DFT (PBEsol) gives Ag2AuSb4 [C2/m] (+0.5% biaxial strain in the (001) plane) a computed Eg of 0.00 eV.
HSE06 hybrid DFT predicts that In8N3As4Bi [P3m1] has a computed Eg of 0.00 eV.